Crystal; Space group; Method; Result
BaSiO3; #15; r2SCAN meta-GGA; "elastic constant (C11) 93.3 GPa; elastic constant (C12) 42.6 GPa; elastic constant (C13) 55.5 GPa; elastic constant (C22) 95.6 GPa; elastic constant (C23) 57.3 GPa; elastic constant (C33) 137 GPa"
TaIrTe4; #8; r2SCAN+rVV10; "elastic constant (C11) 36.7 GPa; elastic constant (C12) 17.4 GPa; elastic constant (C13) 19.8 GPa; elastic constant (C22) 121 GPa; elastic constant (C23) 34.4 GPa; elastic constant (C33) 113 GPa"
CrTi2O5; P-1; r2SCAN+U; "electron density of states mass 4.9 m_e; effective density of conduction states at 300 K 2.7e+20 per cm³; distance to the next conduction band of its spin 0.02 eV; hole mass 6.4 m_e; hole density of states mass 8.6 m_e; effective density of valence states at 300 K 6.4e+20 per cm³"
Ta2Ni3Ga; P63/mmc; r2SCAN meta-GGA; states at Fermi level with spin-orbit coupling 0.95 per eV per atom
Al5As3S3; #25; r2SCAN meta-GGA; "electrons per atom (filled shells, Al 3p) 1.7; electrons per atom (filled shells, As 4s) 1.4; band centre from the valence band top (filled shells, As 4s) -10.85 eV; electrons per atom (filled shells, As 4p) 3.9; band centre from the valence band top (filled shells, As 4p) -2.59 eV; electrons per atom (filled shells, S 3p) 4.7"
LiY2IrO6; #14; r2SCAN meta-GGA; "field gradient Vzz (Li) 0.101 ×10²¹ V/m²; field gradient's asymmetry (Li) 0.62; quadrupole coupling size (Li) 0.098 MHz; highest NQR line (Li) 0.052 MHz; field gradient Vzz (Y) -7.97 ×10²¹ V/m²; field gradient's asymmetry (Y) 0.61"
Ba3CdSi2O8; #164; r2SCAN meta-GGA; "energy above hull 7 meV/atom; cohesive energy 5.77 eV/atom; density 5.59 g/cm³"
LiCo2O4; #15; r2SCAN+U; "Neel temperature 14 K; mean field temperature 20 K; Curie Weiss temperature -17 K; magnon bandwidth 12 meV; fastest magnon speed 4.5 km/s; slowest magnon speed 1.9 km/s"
CuC10N2H6I4Cl2; #2; r2SCAN+rVV10; "electron density of states mass 4.5 m_e; effective density of conduction states at 300 K 2.4e+20 per cm³; distance to the next conduction band of its spin 1.57 eV; distance to the conduction bottom of the other spin 1.64 eV; hole mass 8.3 m_e; hole density of states mass 7.0 m_e"
GeO; #31; r2SCAN+rVV10; "gap slope with pressure -169 meV/GPa; theoretical gap slope with log volume 4.35 eV; theoretical least direct gap slope with log volume 1.06 eV; hydrostatic bulk modulus 25.8 GPa"
YCrFe11; #44; r2SCAN meta-GGA; states at the Fermi level 0.45 per eV per atom
In7Bi; Fm-3m; r2SCAN meta-GGA; "interband ε2 (3 eV) 7.3; interband ε2 (5 eV) 1.3"
ordered Mg0.2Zn0.8Pd; #123; r2SCAN meta-GGA; "nearest neighbours (Pd–Zn) 2.62 Å; nearest neighbours (Mg–Pd) 2.76 Å"
Nb3Ir2Se10; P-1; r2SCAN+rVV10; states at Fermi level with spin-orbit coupling 0.30 per eV per atom
TaIr5Ga4; #123; r2SCAN meta-GGA; states at Fermi level with spin-orbit coupling 0.26 per eV per atom
MgCdSe2; Pmc21; r2SCAN+rVV10; "electron density of states mass 0.17 m_e; effective density of conduction states at 300 K 1.8e+18 per cm³; distance to the next conduction band 1.12 eV; hole mass 1.4 m_e; hole density of states mass 1.9 m_e; effective density of valence states at 300 K 6.4e+19 per cm³"
Sb4O2S3; P-1; r2SCAN+rVV10; "nearest neighbours (Sb–O) 1.98 Å; nearest neighbours (Sb–S) 2.46 Å"
NiMn2O6; #162; r2SCAN+U; "permittivity at 633 nm (ε1) 4.7; permittivity at 633 nm (ε2) 1.8"
La2Rh3GeSi4; P-4m2; r2SCAN meta-GGA; "nearest neighbours (Rh–Si) 2.39 Å; nearest neighbours (Ge–Si) 2.54 Å; nearest neighbours (La–Si) 3.22 Å"
Li5PaO5; #12; r2SCAN shifted to the HSE06 gap; "refractive index at long wavelengths 1.78; electronic permittivity 3.17; refractive index at 589 nm 1.81; birefringence at long wavelengths 0.036; birefringence at 589 nm 0.038; Abbe number 40"
K4SnCl6; R-3c; r2SCAN+rVV10; "field gradient Vzz (Sn) -0.70 ×10²¹ V/m²; field gradient's asymmetry (Sn) 0.00; field gradient Vzz (Cl) 4.32 ×10²¹ V/m²; field gradient's asymmetry (Cl) 0.30; quadrupole coupling size (Cl) 8.54 MHz; highest NQR line (Cl) 4.33 MHz"
C12H8CuN4O2; #2; r2SCAN+rVV10; "electrons per atom (filled shells, N 2p) 3.7; band centre from the valence band top (filled shells, N 2p) -4.12 eV; electrons per atom (filled shells, H 1s) 0.7; band centre from the valence band top (filled shells, H 1s) -6.41 eV"
Ti2Pt2GaSb; #122; r2SCAN meta-GGA; bulk modulus 153 GPa
LuSeI; #59; r2SCAN+rVV10; "hole mass (along a) 0.36 m_e; hole mass (along b) 0.72 m_e; hole mass (along c) 1.4 m_e"
C15H18N2O4; #2; r2SCAN+rVV10; "electrons per atom (filled shells, C 2p) 2.7; band centre from the valence band top (filled shells, C 2p) -5.81 eV; electrons per atom (filled shells, H 1s) 0.7; band centre from the valence band top (filled shells, H 1s) -5.87 eV; electrons per atom (filled shells, O 2p) 4.1; band centre from the valence band top (filled shells, O 2p) -5.38 eV"
LaNiPdSnAs; #129; r2SCAN meta-GGA; "states at the Fermi level per eV per atom of its element (As 4s) 0.059; states at the Fermi level per eV per atom of its element (As 4p) 0.26"
Zr4Ir2N; #227; r2SCAN meta-GGA; "wavelength (dip in reflectance) 430 nm; reflectance (dip in reflectance) 43 %"
C3H6LiO7P; P-1; HSE06 hybrid DFT; theoretical band gap 4.71 eV
Pd6Au2Sb; #12; r2SCAN meta-GGA; "permittivity at 633 nm (ε1) -12; permittivity at 633 nm (ε2) 20"
Sc2MgPd4Al; P4/mmm; r2SCAN meta-GGA; "interband ε2 (0.5 eV) 56; interband ε2 (0.75 eV) 40; interband ε2 (1 eV) 22; interband ε2 (1.25 eV) 10; interband ε2 (1.5 eV) 5.2; interband ε2 (2 eV) 6.5"
Ba2HfAs3; #63; r2SCAN+rVV10; mean interband ε2 from 800 to 2500 nm 2.8
Ba3NSe; #15; r2SCAN+rVV10; volume 35.8 Å³/atom